Computed values

Task: estimate the mBEEF result for As_Ti in titanium disilicide (TiSi2) [#153] (1 in 9).
Answer: density of electronic states g(E) within roughly 0.4 eV on either side of the Fermi level 0.393 states/eV per atom

Q: What does HISS give for VWSn (101) [#139] (9.4 Å film)?
A: The density of electronic states g(E) within roughly 0.2 eV on either side of the Fermi level is 0.573 states/eV per atom.

Task: estimate the r²SCAN result for a neutral W vacancy in LiFeW2O8 [C2/c] (48-atom cell) (remark: not the ground state).
Answer: calculated widest gap in the density of states around E_F 0.729 eV and calculated gap between the highest occupied and lowest unoccupied levels 0.729 eV

Q: What does PBEsol give for Ti3Pt5 (110) [#123] (11.7 Å film)?
A: The specific surface energy is 1.71 J/m2.

Q: What does PET-OMat-S (machine-learned potential) give for Sc3In3TiSe8 [R-3m]?
A: The elastic tensor component C44 is 20.77 GPa and the Poisson's ratio (Voigt–Reuss–Hill average) is 0.237.

Q: What does PET-OMat-S (machine-learned potential) give for VNbO4 [I41/a]?
A: The atomic volume is 10.6 Å³/atom.

Task: estimate the HSE06 result for SrRuNiO6 (11-20) [#149] (7.5 Å film) (remark: doubtful).
Answer: calculated band-gap energy 0.97 eV

Q: What does r²SCAN give for NaCaCoH6 (110) [#216] (7.3 Å film)?
A: The ionization energy is 4.94 eV.

Q: What does revTPSS give for Pb_Bi in rhombohedral Ba2BiTaO6 (1 in 4) (remark: doubtful: it includes the strain energy of another functional's geometry)?
A: The substitution energy E_sub is 0.92 eV.

Task: estimate the PBEsol result for O_i (q = 0) in Zn3S2Te [#160] (24-atom cell, from the pure elements).
Answer: E_f -0.41 eV

Task: estimate the SOGGA11 result for Ga_W (q = 0) in WCo2Ga [#123] (32-atom cell).
Answer: density of electronic states g(E) within roughly 0.4 eV on either side of the Fermi level 0.669 states/eV per atom

Task: estimate the HSE06 result for Ba2Au3CuAs4 [#21].
Answer: density of electronic states g(E) within roughly 0.4 eV on either side of the Fermi level 0.300 states/eV per atom

Task: estimate the PBEsol result for CsPbI2Br [#36].
Answer: calculated band-gap energy 2.30 eV

Task: estimate the LDA result for Zr substituting for Hf (6-fold site) in Hf2Rh [Fd-3m] (1 in 16).
Answer: density of electronic states g(E) within roughly 0.4 eV on either side of the Fermi level 0.929 states/eV per atom

Q: What does r2SCAN+D4 give for anti-K2NiF4-type K4OBr2 (100) (5.1 Å film)?
A: The calculated E_g (direct) is 1.600 eV.

Q: What does LDA give for CuHg2BSe4 [#82]?
A: The calculated gap between the highest occupied and lowest unoccupied levels is 0.000 eV.